a-InGaZnO4 at a low density of 4.75 g/cm³, O atom (neighbours In at 2.00 Å (which has 4 O), In at 2.02 Å (4 O); 1.95 Å from the defect) with the most spin in its sphere at an O vacancy holding one H (charge 0; as H on metal; the missing O was bonded to 3 In; nearest metals In at 2.2 Å, In at 2.3 Å, In at 2.4 Å, Zn at 3.2 Å and In at 3.7 Å)
functional: LAK on r2SCAN geometries
remark: a learned potential made the glass; it may ionize in a larger cell; this form is never the stable one in HSE06
net s spin on the atom (in its PAW sphere): 0.006 electrons
net p spin on the atom (in its PAW sphere): 0.187 electrons

amorphous indium gallium zinc oxide with an atomic ratio of In:Ga:Zn = 4:2:3, Ga atom (neighbours O at 1.88 and 1.90 Å; H at 1.62 Å; nearest metal Zn at 3.07 Å; 1.62 Å from the defect) with the most spin in its sphere at an O vacancy with one H 2.8 Å away (charge 0; as H on metal; the missing O was bonded to 2 In and 1 Ga; the metals nearest to the vacant site are Ga at 1.8 Å, Ga at 2.3 Å, In at 2.4 Å, Zn at 2.5 Å and In at 2.9 Å)
functional: r2SCAN
remark: a learned potential made the glass; it may ionize in a larger cell; this form is never the stable one in HSE06
net s spin on the atom (in its PAW sphere): 0.126 electrons
net p spin on the atom (in its PAW sphere): 0.127 electrons
net d spin on the atom (in its PAW sphere): 0.000 electrons

amorphous oxide of Ga and Zn in the atomic ratio 5:1, Ga atom (neighbours O at 1.80, 1.83, 1.85 and 1.86 Å; nearest metal Ga at 3.12 Å; 4.22 Å from the defect) at an O vacancy holding one H (charge 0; as H on metal; the missing O was bonded to 3 Ga and 1 Zn; nearest metals Ga at 1.6 Å, Ga at 1.9 Å, Ga at 2.0 Å, Zn at 2.6 Å and Ga at 3.5 Å)
functional: HSE06 on r2SCAN geometries
remark: a learned potential made the glass; this form is never the stable one in HSE06
net s spin on the atom (in its PAW sphere): 0.005 electrons
net p spin on the atom (in its PAW sphere): 0.004 electrons
net d spin on the atom (in its PAW sphere): 0.001 electrons

amorphous Ga-Zn oxide (Ga:Zn = 1:5), Ga atom (neighbours O at 1.82, 1.83, 1.87 and 1.90 Å; nearest metal Zn at 2.83 Å; 4.61 Å from the defect) at an O vacancy holding one H (charge 0; as H on metal; the missing O was bonded to 4 Zn; nearest metals Zn at 1.9 Å, Zn at 1.9 Å, Zn at 2.2 Å, Zn at 2.7 Å and Zn at 2.9 Å)
functional: r2SCAN
remark: a learned potential made the glass; it may ionize in a larger cell; this form is never the stable one in HSE06
net s spin on the atom (in its PAW sphere): 0.003 electrons
net p spin on the atom (in its PAW sphere): 0.002 electrons
net d spin on the atom (in its PAW sphere): 0.000 electrons

amorphous indium gallium zinc oxide with an atomic ratio of In:Ga:Zn = 3:2:1, O atom (neighbours Ga at 1.91 Å (which has 4 O), In at 2.15 Å (4 O), In at 2.15 Å (6 O), Zn at 2.18 Å (5 O); 3.19 Å from the defect) at an O vacancy with one H 3.1 Å away (charge 0; as H on metal; the missing O was bonded to 2 In and 2 Ga; the metals nearest to the vacant site are Zn at 2.2 Å, In at 2.2 Å, In at 2.3 Å, In at 2.5 Å and Ga at 3.6 Å)
functional: r2SCAN
remark: a learned potential made the glass; it may ionize in a larger cell; this form is never the stable one in HSE06
net s spin on the atom (in its PAW sphere): 0.007 electrons
net p spin on the atom (in its PAW sphere): 0.034 electrons

amorphous In-Ga-Zn oxide (In:Ga:Zn = 1:2:1), Ga atom (neighbours O at 1.87, 1.88, 1.90 and 2.02 Å; nearest metal Zn at 2.83 Å; 1.85 Å from the defect) at an O vacancy with one H 3.7 Å away (charge 0; as H on metal; the missing O was bonded to 1 In and 2 Ga; the metals nearest to the vacant site are In at 1.7 Å, Ga at 1.8 Å, In at 2.7 Å, Ga at 2.8 Å and Ga at 3.2 Å)
functional: LAK on r2SCAN geometries
remark: a learned potential made the glass; it may ionize in a larger cell; this form is never the stable one in HSE06
net s spin on the atom (in its PAW sphere): 0.045 electrons
net p spin on the atom (in its PAW sphere): 0.041 electrons
net d spin on the atom (in its PAW sphere): 0.011 electrons

amorphous In-Zn oxide (In:Zn = 1:1), O atom (neighbours Zn at 1.95 Å (which has 2 O), Zn at 1.98 Å (4 O), In at 2.10 Å (4 O), In at 2.39 Å (6 O); 3.16 Å from the defect) at an O vacancy holding one H (charge 0; as H on metal; the missing O was bonded to 1 In and 2 Zn; nearest metals Zn at 1.8 Å, Zn at 1.9 Å, In at 2.7 Å, Zn at 3.2 Å and Zn at 3.7 Å)
functional: LAK on r2SCAN geometries
remark: a learned potential made the glass; this form is never the stable one in HSE06
net s spin on the atom (in its PAW sphere): 0.005 electrons
net p spin on the atom (in its PAW sphere): 0.053 electrons

amorphous indium gallium zinc oxide with an atomic ratio of In:Ga:Zn = 2:3:1, In atom (neighbours O at 2.10, 2.11, 2.14, 2.16, 2.31 and 2.37 Å; nearest metal In at 2.99 Å; 4.02 Å from the defect) at an O vacancy with one H 3.3 Å away (charge 0; as H on metal; the missing O was bonded to 2 In, 1 Ga and 1 Zn; the metals nearest to the vacant site are In at 1.9 Å, In at 2.0 Å, In at 2.6 Å, In at 2.8 Å and Ga at 3.4 Å)
functional: HSE06 on r2SCAN geometries
remark: a learned potential made the glass; this form is never the stable one in HSE06
net s spin on the atom (in its PAW sphere): 0.003 electrons
net p spin on the atom (in its PAW sphere): 0.000 electrons
net d spin on the atom (in its PAW sphere): 0.000 electrons

amorphous indium gallium zinc oxide with an atomic ratio of In:Ga:Zn = 4:1:1, In atom (neighbours O at 2.02, 2.04, 2.08 and 2.12 Å; nearest metal In at 3.31 Å; 2.71 Å from the defect) at an O vacancy (charge +1; the missing O was bonded to 2 In, 1 Ga and 1 Zn; nearest metals Zn at 1.9 Å, Ga at 2.0 Å, In at 2.5 Å, In at 2.7 Å and Ga at 3.2 Å)
functional: r2SCAN
remark: a learned potential made the glass; the structure isn't a minimum in HSE06; this form is never the stable one in HSE06
net s spin on the atom (in its PAW sphere): -0.001 electrons
net p spin on the atom (in its PAW sphere): -0.001 electrons
net d spin on the atom (in its PAW sphere): 0.000 electrons

amorphous oxide of Ga and Zn in the atomic ratio 2:1, Ga atom (neighbours O at 1.85 and 1.92 Å; H at 1.69 Å; nearest metal Zn at 3.21 Å; 1.69 Å from the defect) with the most spin in its sphere at an O vacancy holding one H (charge 0; as H on metal; the missing O was bonded to 2 Ga and 1 Zn; nearest metals Zn at 1.7 Å, Ga at 2.1 Å, Ga at 2.5 Å, Ga at 3.0 Å and Ga at 3.2 Å)
functional: HSE06 on r2SCAN geometries
remark: a learned potential made the glass; it may ionize in a larger cell; this form is never the stable one in HSE06
net s spin on the atom (in its PAW sphere): 0.156 electrons
net p spin on the atom (in its PAW sphere): 0.106 electrons
net d spin on the atom (in its PAW sphere): 0.006 electrons

amorphous oxide of Ga and Zn in the atomic ratio 1:2, H atom (neighbours Ga at 1.68 Å (which has 4 O), Zn at 1.93 Å (3 O); nearest O at 2.60 and 2.66 Å) at an O vacancy holding one H (charge 0; as H on metal; the missing O was bonded to 1 Ga and 3 Zn; nearest metals Ga at 2.0 Å, Zn at 2.0 Å, Zn at 2.5 Å, Zn at 2.5 Å and Zn at 2.8 Å)
functional: HSE06 on r2SCAN geometries
remark: a learned potential made the glass; this form is never the stable one in HSE06
net s spin on the atom (in its PAW sphere): 0.010 electrons

amorphous indium gallium zinc oxide with an atomic ratio of In:Ga:Zn = 1:3:2, H atom (neighbours Ga at 1.58 Å (which has 4 O), Zn at 2.09 Å (4 O); nearest O at 2.66 and 2.70 Å) at an O vacancy with one H 3.6 Å away (charge 0; as H on metal; the missing O was bonded to 1 Ga and 3 Zn; the metals nearest to the vacant site are Zn at 1.4 Å, Ga at 1.8 Å, Ga at 3.2 Å, Zn at 3.4 Å and Ga at 3.6 Å)
functional: LAK on r2SCAN geometries
remark: a learned potential made the glass; this form is never the stable one in HSE06
net s spin on the atom (in its PAW sphere): 0.000 electrons

amorphous oxide of In and Zn in the atomic ratio 1:5, In atom (neighbours O at 2.13, 2.15, 2.17, 2.23, 2.32 and 2.36 Å; nearest metal Zn at 3.15 Å; 5.19 Å from the defect) at an O vacancy with one H 2.7 Å away (charge 0; as H on metal; the missing O was bonded to 1 In and 2 Zn; the metals nearest to the vacant site are In at 1.7 Å, Zn at 2.2 Å, Zn at 2.5 Å, Zn at 2.6 Å and Zn at 3.1 Å)
functional: r2SCAN
remark: a learned potential made the glass; this form is never the stable one in HSE06
net s spin on the atom (in its PAW sphere): -0.001 electrons
net p spin on the atom (in its PAW sphere): 0.000 electrons
net d spin on the atom (in its PAW sphere): 0.001 electrons

amorphous In-Ga-Zn oxide (In:Ga:Zn = 1:4:1), H atom (neighbours Ga at 1.60 Å (which has 3 O), In at 2.06 Å (5 O); nearest O at 2.66 and 2.69 Å) at an O vacancy holding one H (charge 0; as H on metal; the missing O was bonded to 1 In and 2 Ga; nearest metals Ga at 1.7 Å, In at 2.2 Å, Ga at 2.9 Å, Ga at 3.2 Å and Ga at 3.6 Å)
functional: LAK on r2SCAN geometries
remark: a learned potential made the glass; it may ionize in a larger cell; this form is never the stable one in HSE06
net s spin on the atom (in its PAW sphere): 0.001 electrons

amorphous oxide of In and Ga in the atomic ratio 1:5, O atom (neighbours Ga at 1.79 Å (which has 3 O), Ga at 1.84 Å (5 O), Ga at 2.22 Å (5 O); 4.27 Å from the defect) at an O vacancy holding one H (charge 0; as H on metal; the missing O was bonded to 4 Ga; nearest metals Ga at 1.9 Å, Ga at 2.1 Å, Ga at 2.5 Å, Ga at 2.5 Å and Ga at 2.6 Å)
functional: r2SCAN
remark: a learned potential made the glass; it may ionize in a larger cell; this form is never the stable one in HSE06
net s spin on the atom (in its PAW sphere): 0.008 electrons
net p spin on the atom (in its PAW sphere): 0.044 electrons

non-crystalline Ga2O3, O atom (neighbours Ga at 1.90 Å (which has 3 O), Ga at 1.99 Å (6 O), Ga at 2.01 Å (4 O), Ga at 2.24 Å (5 O); 2.77 Å from the defect) at an O vacancy holding one H (charge 0; as H on metal; the missing O was bonded to 3 Ga; nearest metals Ga at 2.0 Å, Ga at 2.1 Å, Ga at 2.1 Å, Ga at 3.0 Å and Ga at 3.2 Å)
functional: r2SCAN
remark: a learned potential made the glass; this form is never the stable one in HSE06
net s spin on the atom (in its PAW sphere): 0.007 electrons
net p spin on the atom (in its PAW sphere): 0.058 electrons